We ran r²SCAN on a S–Mg defect pair (S_O–Mg_Hf) in monoclinic HfO2 (charge 0, on the O site with 3 Hf at 2.04 to 2.14 Å, atom: O with 1 S at 1.70 Å, 1 Mg at 2.10 Å and 2 Hf at 2.20 to 2.45 Å, 1.7 Å from the defect) and found that its Bader charge of O (ground state) is -1.23 e and its change in the Bader charge of O (from the perfect crystal) is 0.06 e.
We ran HSE06-D3(BJ) on the band of the free N-H stretch of weakly hydrogen-bonded NH2 bonded to Hf and Si (one mode per cell) at the reacting site after the step N-H* + HfCl4 → N-HfCl3* + HCl on α-cristobalite SiO2(101) surface with 4.9 NH2/nm² (computational cell 1.6 nm² in area) (remark: not checked against measurements; one of several forms of this termination; the product may have lower forms) and found that its infrared intensity (per cell, field normal to the surface) is 12 km/mol.